Calculated properties

Formula  Space group  System  Functional  Average nearest-neighbor distance around Ba (CN = 7) [Å]
orthorhombic GaHg$_{3}$Sr$_{2}$Ba$_{2}$  Pmm2, no. 25  1 + 1 superlattice  DFT (r2SCAN)  3.499